PET-OMAD-S (machine-learned potential) run on tetragonal In2Al3As5 (I-4m2, no. 119) finished: elastic tensor component C44 = 38.69 GPa, polycrystalline Poisson's ratio ν (Hill average) = 0.293, empirical-model Hv = 4.469 GPa, polycrystalline longitudinal sound velocity = 4.703 km s⁻¹, polycrystalline shear wave velocity = 2.544 km s⁻¹, Debye characteristic temperature from elastic data = 289.6 K
rVV10 run on trigonal Ca2CdI6 (P-31m, no. 162) finished: elastic tensor component C44 = 6.24 GPa, polycrystalline Poisson's ratio ν (Hill average) = 0.294
PET-OMat-S (machine-learned potential) run on trigonal TaNb3C2Sb2 (P3m1, no. 156) finished: elastic tensor component C44 = 99.42 GPa, polycrystalline Poisson's ratio ν (Hill average) = 0.294, polycrystalline longitudinal sound velocity = 5.459 km s⁻¹, polycrystalline shear wave velocity = 2.949 km s⁻¹, Debye characteristic temperature from elastic data = 388.4 K
PET-MAD-S 1.6 (machine-learned potential) run on tetragonal CaFI (P4/nmm, no. 129) finished: elastic tensor component C44 = 9.57 GPa, polycrystalline Poisson's ratio ν (Hill average) = 0.199, polycrystalline longitudinal sound velocity = 3.205 km s⁻¹, polycrystalline shear wave velocity = 1.965 km s⁻¹, Debye characteristic temperature from elastic data = 221.3 K
PET-OMat-S (machine-learned potential) run on tetragonal CdHfSb (P4/nmm, no. 129) finished: elastic tensor component C44 = 32.15 GPa, polycrystalline Poisson's ratio ν (Hill average) = 0.314, polycrystalline longitudinal sound velocity = 3.361 km s⁻¹, polycrystalline shear wave velocity = 1.751 km s⁻¹, Debye characteristic temperature from elastic data = 202.2 K
SevenNet-0+D3(BJ) (machine-learned potential) run on HgHfF6 (R-3) (remark: doubtful: it relaxed to a cell whose proportions differ from the given one's by over 8%) finished: elastic tensor component C44 = 17.24 GPa, polycrystalline Poisson's ratio ν (Hill average) = 0.244, polycrystalline longitudinal sound velocity = 2.149 km s⁻¹, polycrystalline shear wave velocity = 1.250 km s⁻¹, Debye characteristic temperature from elastic data = 163.1 K
PET-OMAD-S (machine-learned potential) run on tetragonal ZrNbSe4 (I-4m2, no. 119) finished: elastic tensor component C44 = 22.59 GPa, polycrystalline Poisson's ratio ν (Hill average) = 0.209, polycrystalline longitudinal sound velocity = 4.235 km s⁻¹, polycrystalline shear wave velocity = 2.568 km s⁻¹, Debye characteristic temperature from elastic data = 298.1 K
PET-OMat-S (machine-learned potential) run on tetragonal BeCdGe2Bi4 (I-4, no. 82) finished: elastic tensor component C44 = 21.11 GPa, polycrystalline Poisson's ratio ν (Hill average) = 0.322, polycrystalline longitudinal sound velocity = 2.902 km s⁻¹, polycrystalline shear wave velocity = 1.486 km s⁻¹, Debye characteristic temperature from elastic data = 155.0 K